DFT results

r²SCAN predicts that tetragonal SrRuIrGa₂ (I4̄m2, tetragonal) has a ρλ along the c-axis of 33.20 10⁻¹⁶ Ω m².
PBEsol gives hexagonal BaZnSi (P6₃/mmc, hexagonal) a ρλ along the c-axis of 83.36 10⁻¹⁶ Ω m².
r²SCAN gives tetragonal BaCaZn (P4/nmm, tetragonal) a ρλ along the c-axis of 27.47 10⁻¹⁶ Ω m².
r²SCAN gives Sc2CuGa (P4/mmm) a ρλ along the c-axis of 11.39 10⁻¹⁶ Ω m².
PBEsol predicts that tetragonal Sc₂C (I4₁/amd, tetragonal) (cell parameters taken from Sc₂O) has a ρλ along the c-axis of 22.96 10⁻¹⁶ Ω m².
r²SCAN predicts that rhombohedral Hf₂V₃Pt (R3̄m, rhombohedral) has a ρλ along the c-axis of 19.57 10⁻¹⁶ Ω m².
r²SCAN predicts that tetragonal Sr₂CuZnN (P4/mmm, tetragonal) has a ρλ along the c-axis of 7.994 10⁻¹⁶ Ω m².
PBEsol gives hexagonal SrAuSn (P6₃/mmc, hexagonal) (remark: doubtful: it relaxed to a cell whose proportions differ from the given one's by over 8%) a ρλ along the c-axis of 9.893 10⁻¹⁶ Ω m².
r²SCAN gives Zr2WTi3 (R-3m) a ρλ along the c-axis of 10.34 10⁻¹⁶ Ω m².
r²SCAN predicts that Ta2CoAl3 (R-3m) has a ρλ along the c-axis of 12.79 10⁻¹⁶ Ω m².
PBEsol gives trigonal GaSi₅ (P3̄m1, trigonal) a ρλ along the c-axis of 5.177 10⁻¹⁶ Ω m².
r²SCAN predicts that tetragonal BaSr₃Pd (I4mm, tetragonal) has a ρλ along the c-axis of 40.36 10⁻¹⁶ Ω m².
r²SCAN predicts that rhombohedral Hf₂NbN₂ (R3̄m, rhombohedral) has a ρλ along the c-axis of 7.722 10⁻¹⁶ Ω m².
PBEsol predicts that hexagonal LuAuSi (P6₃/mmc, hexagonal) has a ρλ along the c-axis of 11.35 10⁻¹⁶ Ω m², a Voigt-Reuss-Hill Poisson ratio ν_VRH of 0.293, a polycrystalline longitudinal sound velocity of 3.992 km s⁻¹, a shear sound speed (polycrystalline) of 2.160 km s⁻¹ and a Θ_D (elastic) of 268.5 K.
r²SCAN gives tetragonal CaTiAu₂Ge (I4̄m2, tetragonal) a ρλ along the c-axis of 20.47 10⁻¹⁶ Ω m².
r²SCAN gives tetragonal Ca₄SnAs (P4/mmm, tetragonal) a ρλ along the c-axis of 27.47 10⁻¹⁶ Ω m².
PBEsol predicts that rhombohedral Hf₂TaC₂ (R3̄m, rhombohedral) (cell parameters taken from Hf₂ZrC₂) has a ρλ along the c-axis of 14.99 10⁻¹⁶ Ω m².
r²SCAN gives rhombohedral AgInSn (R3̄m, rhombohedral) (cell parameters taken from AgAuSn) a ρλ along the c-axis of 9.950 10⁻¹⁶ Ω m².
r²SCAN gives hexagonal TiO (P6̄2m, hexagonal) a ρλ along the c-axis of 58.81 10⁻¹⁶ Ω m².
PBEsol predicts that tetragonal ZrAlC (P4/nmm, tetragonal) has a ρλ along the c-axis of 15.31 10⁻¹⁶ Ω m².
r²SCAN predicts that tetragonal YPdRhGe₂ (I4̄m2, tetragonal) has a ρλ along the c-axis of 13.67 10⁻¹⁶ Ω m².
r²SCAN gives WPtCu (I4mm) a ρλ along the c-axis of 17.65 10⁻¹⁶ Ω m².
r²SCAN gives TaTiSb (P4/nmm) (on the lattice of HfTiSb) a ρλ along the c-axis of 30.79 10⁻¹⁶ Ω m².
rSCAN predicts that tetragonal Re₂Al (I4/mmm, tetragonal) has a ρλ along the c-axis of 13.96 10⁻¹⁶ Ω m².